DFT results

AM05 run on ordered ZnGa₀.₅Al₀.₅ (#12) finished: DOS within ~0.2 eV of EF = 0.311 states/eV per atom, mean carrier speed at the Fermi energy = 13.35 10⁵ m/s
LDA run on Cu3Ni (Pm-3m), on the lattice of Cu3Al finished: DOS within ~0.2 eV of EF = 0.579 states/eV per atom, mean carrier speed at the Fermi energy = 4.114 10⁵ m/s, maximum local spin moment = 0.000 Bohr magnetons
LDA run on TaMoAs₂ (#44), -2% biaxial strain in the (100) plane finished: DOS within ~0.2 eV of EF = 0.360 states/eV per atom, mean carrier speed at the Fermi energy = 4.800 10⁵ m/s, E_strain = 12.81 meV atom⁻¹, avg. in-plane stress (+ = tension) = -6.254 GPa
r2SCAN run on Sc2AgGa (Fm-3m) (remark: doubtful: the average over energy may be far from the value at the Fermi level itself, and can even change the other way) finished: DOS within ~0.2 eV of EF = 0.627 states/eV per atom
r2SCAN+D3(BJ) run on Hf3Te2 (I4/mmm), +3% uniaxial strain along [100] finished: DOS within ~0.2 eV of EF = 0.426 states/eV per atom, E_strain = 6.522 meV atom⁻¹, uniaxial normal stress (compression negative) = 3.088 GPa
PBEsol run on MgAg₂PbS₄ (#111) finished: DOS within ~0.2 eV of EF = 0.232 states/eV per atom, isotropic shear modulus μ (Hill approximation) = 13.42 GPa, polycrystalline Young's modulus (Hill) = 37.37 GPa, elastic constant C11 = 67.47 GPa, elastic constant C12 = 52.85 GPa, elastic constant C13 = 53.26 GPa
LAK run on HfZr₂C₂ (#166) finished: DOS within ~0.2 eV of EF = 0.417 states/eV per atom
HSE06 run on Sc₃Se₂S₂ (#12), +3% biaxial strain in the (001) plane finished: DOS within ~0.2 eV of EF = 0.246 states/eV per atom, E_strain = 17.21 meV atom⁻¹, avg. in-plane stress (+ = tension) = 4.106 GPa
r2SCAN+SOC run on ZrVB₄ (#191), on the lattice of TaVB4 finished: DOS within ~0.2 eV of EF = 0.276 states/eV per atom
HSE06 run on V₈Ir (#139) finished: DOS within ~0.2 eV of EF = 0.809 states/eV per atom
PBEsol run on TiCd2 (P4/nmm), on the lattice of TiAg2 finished: DOS within ~0.2 eV of EF = 0.623 states/eV per atom, Drude ħω_p (rms average over x, y and z) = 4.817 eV, intraband plasma frequency ωp (E ∥ ab) = 4.990 eV, unscreened plasma frequency along c = 4.450 eV, (ρλ)_avg over directions = 12.08 10⁻¹⁶ Ω m², in-plane ρ0 × λ (⊥ c) = 11.59 10⁻¹⁶ Ω m²
HISS run on Cd2Al (P-62m) (remark: doubtful: differences from other cells or methods may come from unequal k-meshes, smearings or other settings) finished: DOS within ~0.2 eV of EF = 0.242 states/eV per atom
mTASK run on Cd3SnS2Se2 (Cmmm), on the lattice of Pb3SnS2Se2 finished: DOS within ~0.2 eV of EF = 0.059 states/eV per atom
PBEsol run on MnIrCoSi (F-43m), at 12 GPa finished: DOS within ~0.2 eV of EF = 0.269 states/eV per atom, mean carrier speed at the Fermi energy = 5.488 10⁵ m/s, spin polarisation of the electronic states near the Fermi level = 81.14 %, maximum local spin moment = 3.206 Bohr magnetons
PBEsol run on Ti₃Al₂ (#166) finished: DOS within ~0.2 eV of EF = 0.923 states/eV per atom, spin polarisation of the electronic states near the Fermi level = 0.40 %, isotropic shear modulus μ (Hill approximation) = 49.15 GPa, polycrystalline Young's modulus (Hill) = 129.4 GPa, elastic constant C11 = 222.1 GPa, elastic constant C12 = 90.61 GPa
PBEsol run on BaVNiSb₂ (#119) finished: DOS within ~0.2 eV of EF = 0.598 states/eV per atom, spin polarisation of the electronic states near the Fermi level = 49.55 %, isotropic shear modulus μ (Hill approximation) = 24.17 GPa, polycrystalline Young's modulus (Hill) = 63.55 GPa, elastic constant C11 = 98.27 GPa, elastic constant C12 = 37.18 GPa
r2SCAN run on Ag₂LaZn₃ (#191) finished: DOS within ~0.2 eV of EF = 0.486 states/eV per atom, Drude ħω_p (rms average over x, y and z) = 5.070 eV, intraband plasma frequency ωp (E ∥ ab) = 4.978 eV, unscreened plasma frequency along c = 5.249 eV, (ρλ)_avg over directions = 13.06 10⁻¹⁶ Ω m², in-plane ρ0 × λ (⊥ c) = 12.90 10⁻¹⁶ Ω m²
r2SCAN run on ZrIrCoAl (#216) finished: DOS within ~0.2 eV of EF = 0.261 states/eV per atom, mean carrier speed at the Fermi energy = 4.858 10⁵ m/s, spin polarisation of the electronic states near the Fermi level = 99.90 %, maximum local spin moment = 1.317 Bohr magnetons
AM05 run on LaPdGe₂Si (#107), +2% biaxial strain in the (100) plane finished: DOS within ~0.2 eV of EF = 0.258 states/eV per atom, avg. in-plane stress (+ = tension) = 2.585 GPa
r2SCAN run on BaSnTe (#187) finished: DOS within ~0.2 eV of EF = 0.602 states/eV per atom, mean carrier speed at the Fermi energy = 5.191 10⁵ m/s, Drude ħω_p (rms average over x, y and z) = 3.914 eV, intraband plasma frequency ωp (E ∥ ab) = 3.843 eV, unscreened plasma frequency along c = 4.053 eV, (ρλ)_avg over directions = 20.07 10⁻¹⁶ Ω m²
SCAN+rVV10 run on Ba₂Ca₃Ge (#166) (remark: doubtful: the average over energy may be far from the value at the Fermi level itself, and can even change the other way) finished: DOS within ~0.2 eV of EF = 0.893 states/eV per atom
LDA run on PdPt₂Bi₂ (#166) finished: DOS within ~0.2 eV of EF = 0.426 states/eV per atom
PBEsol run on CaIrSn (#129), -1.5% biaxial strain in the (001) plane finished: DOS within ~0.2 eV of EF = 0.519 states/eV per atom, E_strain = 5.517 meV atom⁻¹, avg. in-plane stress (+ = tension) = -2.608 GPa
HSE06 run on Ta₄WN₅ (#187) finished: DOS within ~0.2 eV of EF = 0.189 states/eV per atom
WC run on ScAu2Sb (I4/mmm) finished: DOS within ~0.2 eV of EF = 0.406 states/eV per atom, mean carrier speed at the Fermi energy = 7.242 10⁵ m/s
r2SCAN+SOC run on CaLa₂Ga₃ (#123) finished: DOS within ~0.2 eV of EF = 0.679 states/eV per atom
WC run on ScAu4 (I4/m) finished: DOS within ~0.2 eV of EF = 0.282 states/eV per atom
AM05+U run on GdNi4In (F-43m) finished: DOS within ~0.2 eV of EF = 0.677 states/eV per atom, spin polarisation of the electronic states near the Fermi level = 8.39 %, maximum local spin moment = 6.922 Bohr magnetons
revTPSS run on Ta3Pd2 (I4/mmm), on the lattice of V3Pd2 finished: DOS within ~0.2 eV of EF = 0.592 states/eV per atom
mBEEF run on L10 TaIr, +1.5% uniaxial strain along [100], other dimensions held finished: DOS within ~0.2 eV of EF = 0.696 states/eV per atom, mean carrier speed at the Fermi energy = 6.630 10⁵ m/s, E_strain = 4.963 meV atom⁻¹, uniaxial normal stress (compression negative) = 7.018 GPa
PBEsol run on ZrCo₂P₂ (#164) finished: DOS within ~0.2 eV of EF = 0.829 states/eV per atom, isotropic shear modulus μ (Hill approximation) = 86.52 GPa, polycrystalline Young's modulus (Hill) = 225.7 GPa, elastic constant C11 = 296.1 GPa, elastic constant C12 = 139.7 GPa, elastic constant C13 = 140.3 GPa
AM05+SOC run on YAuInGa₄ (#123) finished: DOS within ~0.2 eV of EF = 0.417 states/eV per atom